First-principles data

Calculations on the Hf–Si complex (HfAl–SiAl) in theta-alumina (ground-state configuration in each charge state) with HSE06 hybrid DFT (remark: not checked against measurements) yield a V_rel (q = -2, EF = VBM) of 15.6 Å^3, a relaxation volume for q = -2, EF at the CBM of 1.0 Å^3, a ∂E^f/∂ε_biax, (001) plane, tensile ε > 0, q = -2, EF = VBM of -145 meV/% and a formation energy change per unit tensile strain under [100] uniaxial stress, q = -2, EF at the valence band maximum of 4 meV/%. Calculations on the band of the wag of CH2 bonded to C and Ir (one mode per cell) at the reacting site after the step Pt(MeCp)Me3 → C9H15Pt* + H* (Pt(MeCp)Me3 dissociates at a C-H bond of the ring's methyl) on bare Ir(111) (1.0 nm² cell) with r2SCAN+rVV10 (remark: the product may have lower forms) yield a fraction of the band's vibrational character from the assigned motion of 59 %. With PBE0-D3(BJ)//ωB97X-D3(BJ), we obtain for the electron-induced loss of a singly charged hydrogen cation from gas-phase PH₂(NiPr₂) leaving neutral PH(NiPr₂) and 2 free electrons (remark: not checked against measurements) a 0 K thermochemical limit for the reaction of 16.58 eV. With HSE06-D3(BJ)//r2SCAN+rVV10 with a ωB97M-V cluster correction, we obtain for the etch step (*Ge)2GeI2 + I2(g) → (*Ge)GeI3 + *GeI (I2 breaking the Ge-Ge back bond; once the site has reacted with 1 HI) on Ge(111) covered by 1 ML H (one per top Ge atom) (lateral cell area of 1.25 nm²) (remark: not checked against measurements; a ligand bridges two atoms, which the equation doesn't show; other bonds change too) a reaction energy from the separated reactants to the product of 0.61 eV. With DFT (PBEsol), we obtain for w-ZnS:Mg with Mg at 33.3% of cation sites (cell relaxed to zero stress, single Zn₃₂Mg₁₆S₄₈ SQS, all units switched together via the layered hexagonal phase) a Ps = ΔP/2 along the c axis of 61.2 μC cm⁻². Calculations on a Zn atom (bonded to 4 O; 3.43 Å from the defect) at an O vacancy with one H 3.4 Å away (charge -1; as H on metal; the missing O was bonded to 3 In and 1 Zn; the metals nearest to the vacant site are In at 1.7 Å, Zn at 2.0 Å, Zn at 2.2 Å, Zn at 2.7 Å and Zn at 3.0 Å) in a-InZnO (In:Zn = 1:3) with r2SCAN meta-GGA (remark: not checked against measurements; a learned potential made the glass; it may ionize in a larger cell; metals trap two of the electrons, and in HSE06 such forms are almost never as stable as charge +1; without the cell's charged background, about 0.2 eV higher per unit of positive charge; with the core hole its sign may differ) yield a Zn 1s XPS binding energy shift (initial-state approximation) referenced to the mean of all Zn sites in the defect-free film of -0.40 eV and an initial-state ΔBE(Zn 1s) vs. the same atom without the defect of -0.16 eV. Calculations on an erbium-for-boron substitution in cubic BAs [F-43m] with HSE06 hybrid DFT (remark: not converged with the cell's size) yield a ZPL (e⁻ capture at q = +1) of 1.30 eV, a structural relaxation energy after a defect of charge +1 captures an electron of 0.39 eV, an average vibrational quantum for electron capture by a centre of charge +1 of 24 meV, a classical barrier height Eb for radiationless electron capture at defect charge +1 of 0.53 eV, a free-to-bound emission peak (radiative electron capture, initial q = +1) of 0.91 eV and a PL band width W(300 K) for electron capture by the +1 state of 0.35 eV. Calculations on a Zn atom (bonded to 3 O and 1 H; to 4 O without the defect; 1.73 Å from the defect) at an O vacancy holding two H (charge 0; as two H on metals; the missing O was bonded to 2 In and 2 Zn; nearest metals In at 2.1 Å, Zn at 2.3 Å, In at 2.4 Å, Zn at 2.6 Å and Zn at 3.7 Å) in amorphous In-Ga-Zn-O (In:Ga:Zn = 5:1:3) with r2SCAN meta-GGA (remark: not checked against measurements; a learned potential made the glass; with the core hole its sign may differ) yield a Zn 1s XPS binding energy shift (initial-state approximation) referenced to the mean of all Zn sites in the defect-free film of 0.61 eV and an initial-state ΔBE(Zn 1s) vs. the same atom without the defect of 0.27 eV. With rev-vdW-DF2 on r2SCAN+rVV10 geometries, we obtain for one Cd atom on substrate-free monolayer 1H-WS₂ with an isolated O_S point defect in the top S sublayer (remark: not checked against measurements) a crossing barrier from the upper face to the lower face, with the landed adatom as initial state of 8.67 eV and a bottom-to-top penetration barrier (Eb) from the as-landed adsorbed state of 8.56 eV. Calculations on zirconium disilicide [Cmcm, #63] (C49 structure with c < a < b, stretched along [100], all other stresses fully relaxed) with r2SCAN meta-GGA yield a min. phonon freq. (7.5% tensile strain, small-supercell q-points, excl. Γ acoustic modes, imaginary if < 0) of 2.80 THz. With rev-vdW-DF2, we obtain for the band of the Mo-O stretch of O bonded to Mo and W (mixed with the W-O stretch of O bonded to Mo and W; one mode per cell) at the reacting site after the step MoO2Cl2 → MoO2Cl* + Cl* on pristine W(110) slab (lateral cell size 1.1 nm²) (remark: the product may have lower forms) a mean internuclear distance r of the bonds taking part in the stretch of 1.876 Å. Calculations on the Ta–Y complex (TaZr–YZr) in monoclinic zirconia (charge -1, spin 1/2, about C1 symmetry, nucleus: Zr with 7 O at 2.01 to 2.31 Å, 3.93 Å from the atom with the most spin) with r2SCAN on HSE06 geometries (remark: hardly checked against measurements for such a metal; the isotropic part is numerically unsure by about 3 MHz; the isotropic part lacks core polarization; in a test radical the isotropic part was over 25% off the all-electron value) yield a ⁹¹Zr isotropic hyperfine coupling constant of 4.92 MHz. Calculations on perovskite (KTaO₃)_8 containing 2 substitutional Na at K positions (one quasi-random atomic arrangement, lattice vectors frozen at their stress-free values, symmetry P4/mmm, pseudo-cubic axes a, b, c from shortest to longest, one domain at 0 K) with r2SCAN+rVV10 with PBEsol's Born charges and ε∞ (remark: this method missed its lab check; its symmetry isn't settled; the soft mode is very sensitive to the pseudopotentials) yield a dielectric constant along c between fields of ±1 MV/cm of 154, an electric-field-induced polarisation in the c direction at 1 MV/cm of 13.52 μC cm⁻² and a charged energy density for a c-axis field of 1 MV/cm of 5.14 J/cm³. Calculations on Ni(acac)2 adsorbed on Al-terminated Ni2Al3(10-11) (acac: acetylacetonate) with rev-vdW-DF2 yield a shortest Ni–Al bond length between adsorbate and surface of 2.30 Å, a shortest adsorbate-surface Ni-Ni bond length of 2.59 Å, a shortest O–Al bond length between adsorbate and surface of 1.81 Å, a shortest C–Al bond length between adsorbate and surface of 2.07 Å, a longest C–C bond in the adsorbed species of 1.52 Å and a longest intra-adsorbate C-O bond length of 1.48 Å. With HSE06 hybrid DFT, we obtain for substitutional B on the Zn site in cubic ordered ZnSe0.25S0.75 [P-43m, no. 215] (ordered alloy) a nearest-neighbour distance dNN of B (neighbour: S), charge +1 of 1.98 Å, a displacement of B from the lattice site in charge state +1 of 0.03 Å, a nearest-neighbour distance dNN of B (neighbour: S), charge -1 of 1.91 Å and a displacement of B from the lattice site in charge state -1 of 1.16 Å. Calculations on a (100) TiO₂/GeO₂ SL (anatase) (2 and 1 cation planes in turn, stress-free, space group Imma, the ideal anatase cell's axes) with DFT-LDA (remark: the same calculation in r2SCAN+rVV10 missed its lab check) yield a soft-mode frequency along the a axis of 185 1/cm, a soft TO mode frequency for E ∥ b of 287 1/cm, a polar soft-mode frequency ωSM along c of 149 1/cm, a Δε_soft/ε_ion along a of 0.24, a Δε_soft/ε_ion along b of 0.62 and a soft-mode fraction of the ionic dielectric constant along c of 0.11. With r2SCAN meta-GGA, we obtain for diffusion of the pair of substitutional S and a vacancy on Co sites along the Σ5 (310)[001] symmetric tilt grain boundary in fluorite CoSi2 (remark: not checked against measurements; the defect's lowest form includes an antisite, and might come apart; a path might leave an antisite behind; a lower path may exist) an Em along [1-30] of 4.56 eV. Calculations on a surface Hf atom (bonded to 4 O, 2 F and H; 1.1 Å below the adsorbate-free surface's top heavy atom) beside intact adsorbed SiH4 on fluorinated m-HfO₂(001) with 7.6 bridging F/nm² (at a coverage of 0.95/nm²) with HSE06 ΔSCF on r2SCAN+rVV10 geometries (remark: its lab check passed, but had no case like this; one of several forms of this termination; the surface is metastable, as it has a lower form; its calibration, in a metal, may not carry over; less sure for a transition metal in a compound) yield a Hf 4f7/2 BE (vs. E_vac of the adsorbate-free surface, one-point calibration to experiment) of 22.73 eV. Calculations on a single Pd adatom on clean TaC(100) with r2SCAN+rVV10 yield a shortest distance to an C atom at the transition state of the lowest-barrier hop of 2.45 Å, a transition-state height above the clean surface's topmost atom, for the lowest-barrier hop of 1.86 Å, a Bader charge in the transition state (TS) of the easiest hop of -0.27 e and a magnitude of the adatom's Hirshfeld spin moment at the transition state of the lowest-barrier hop of 0.00 μB. With HISS, we obtain for C replacing O (CO) in HZO [Pc, #7] (2Hf+2Zr-coordinated O site (mean 2.19 Å), net spin polarization 0 μB in the +2 charge state and 1 μB in the +1 charge state, +2 state taken in its metastable configuration) (remark: one charge is never the lowest (negative U); such values missed their lab check) a PL band width W(0 K) for electron capture by the +2 state of 0.57 eV. With r2SCAN meta-GGA, we obtain for a recoiling In atom in InP [F-43m] (bonded to 4 P, 144-atom cell at 0 K, kicked along [0.34 0.92 -1], 49° from pointing at a bonded neighbour, on a line that passes 1.0 Å from the In atom 4.0 Å ahead, one trajectory after a recoil of 14.3 eV) (remark: not checked against measurements) a total formation energy of the relaxed residual defects of 5.48 eV. Calculations on the reaction HfBr₄(g) + 8 SiH₂I₂(g) → HfSi₂(s) + 4 SiI₄(g) + 2 SiBr₂(g) + 8 H₂(g) with r2SCAN+rVV10//rev-vdW-DF2 (remark: this method missed its lab check, putting depositions too far uphill) yield an electronic energy of reaction of 4.06 eV, a Gibbs free energy of reaction at 200 °C and 1 bar partial pressure of each gas of 1.67 eV, a Gibbs free energy of reaction at 300 °C and 1 bar partial pressure of each gas of 1.23 eV and a Gibbs free energy of reaction at 400 °C and 1 bar partial pressure of each gas of 0.79 eV. With r2SCAN+rVV10, we obtain for a C atom (in a molecule with no bond to the surface; bonded to 3 H and C; one of 4 alike) of intact adsorbed Si(OEt)4 on silylated SiO₂ (α-cristobalite, (101) face) with 2.4 –OSi(CH₃)₃ and 2.4 residual OH per nm² (at a coverage of 0.61/nm²) (remark: one of several forms of this termination) a bonded C–H distance of 1.09 Å, a C–C bond length of 1.51 Å and a vertical distance above the highest heavy atom of the adsorbate-free surface of -0.1 Å. Calculations on the Au–Te complex (AuSi–TeSi) in diamond cubic silicon [Fd-3m, #227] (charge +1, spin 1, about C3v symmetry, nucleus: Si with 4 Si at 2.32 to 2.36 Å, 3.69 Å from the atom with the most spin, mean of 3 alike) with HSE06 hybrid DFT (remark: the ground state is unsure) yield a Voronoi atomic spin population ρ of 0.008 electrons, an integrated s spin density inside the atomic PAW sphere of -0.001 electrons, a p-orbital spin population in the atom's PAW sphere of -0.001 electrons and a d-projected spin magnetization within the atom's PAW sphere of 0.003 electrons. Calculations on an O atom (bonded to 1 Ga at 1.81 Å, 1 Zn at 1.91 Å and 1 In at 2.21 Å; 5.6 Å from the defect's centre; 1.7 Å into the amorphous InGaZnO4 from the interface) at an O vacancy with added 2 H (charge +4; 1.9 Å into the amorphous InGaZnO4 from the interface) in a stack of amorphous InGaZnO₄ with an amorphous Al₂O₃ overlayer with r2SCAN ΔSCF on HSE06 geometries (remark: atoms' shifts narrowly missed their lab check; one small model of the interface; includes a wider rearrangement of the stack; atoms move off their sites; the passivant doesn't stay bonded at the defect) yield an O 1s XPS peak shift toward higher binding energy from the average position inside the amorphous InGaZnO₄ before the defect is introduced of 0.38 eV. Calculations on the reaction N-H* + Ni(acac)2 → N-Ni(acac)* + Hacac (first ligand exchange) on β-Si₃N₄(0001), surface coverage 6.0 NH₂ nm⁻² and 6.0 NH nm⁻² (1.50 nm² slab cell) with r2SCAN+rVV10 yield a ZPE(TS) − ZPE(adsorbed state) of -0.05 eV, a change in the transition-state energy on including ZPE, versus separated reactants of -0.04 eV, a change in the pre-reaction adsorption energy on including ZPE of 0.00 eV and a ZPE correction to the reaction energy, separated reactants → separated products of -0.05 eV. With RPBE on r2SCAN geometries, we obtain for Ca replacing Si (CaSi) in molybdenum disilicide [I4/mmm, #139] (remark: not checked against measurements; may not be converged with the cell's size) a dissolution energy of Ca with elemental bulk Ca and Si as reference states of 3.57 eV. With RPBE on rescaled r2SCAN geometries, we obtain for a free-standing 0.65 nm diameter [0001] nanowire of tantalum disilicide [P6₂22, #180] (15 atoms/cell, cell formula Ta₅Si₁₀, 300 K, I ∥ wire axis) (remark: not checked against measurements; partly reconstructed from the ideal cut) a ballistic conductance Gb of 2.00 G₀, an area-normalized ballistic conductance of 0.460 ×10¹⁵ S/m², a per-area ballistic conductance ratio (G/A)/(G/A)_bulk of 1.38 and a relative conductivity σ/σ_bulk (constant-τ approximation, same τ for both) of 0.995. Calculations on the reaction HCHO* → CH2* + O* on Ru(0001) precovered with 1.9 chd per nm² (1.59 nm² cell, chd: 1,3-cyclohexadiene) with r2SCAN+rVV10//rev-vdW-DF2 (remark: the same calculation in rev-vdW-DF2 missed its lab check on clean surfaces' barriers; the clean surface's cell may differ in width) yield a TS energy shift, covered minus clean surface, gas-referenced of 0.09 eV. With rev-vdW-DF2, we obtain for subsurface N_i at the Al-terminated γ-TiAl(110) surface (indices of the four-atom cell, the most weakly bound atom of an adsorbed layer of 4.4 N atoms/nm² (3 per cell), with the others left on the surface, most stable site 2.15 to 5 Å deep) a h_N above the clean-surface top atomic plane of -2.68 Å, a N–Ti nearest-neighbour distance of 2.04 Å, a N–Al nearest-neighbour distance of 2.05 Å, a nearest-neighbor N–N distance between this atom and the rest of the layer of 2.83 Å and a net Bader charge of N of -2.14 e. With ωB97X-D3(BJ), we obtain for the ligand-exchange pathway from Ti(CH₃)₃Cl + Al(CH₃)₃ to Ti(CH₃)₄ + Al(CH₃)₂Cl in the gas phase a d(Ti–C) of the new bond in the first product of 2.06 Å, a Mayer bond order of the new Ti-C bond in the first product of 1.09, a charge on Ti in the first product from Hirshfeld population analysis of 0.56 e, a length of the newly formed Al–Cl bond in the second product of 2.11 Å, an Al–Cl Mayer bond order in the second product (new bond) of 1.14 and a Hirshfeld partial charge q(Al) in the second product of 0.58 e. With r2SCAN on PBEsol geometries, we obtain for randomly placed Ag atoms on Al sites in aluminum [Fm-3m, #225] (5.8 defects per 100 lattice sites) a DOS at EF of 0.34 states/(eV atom).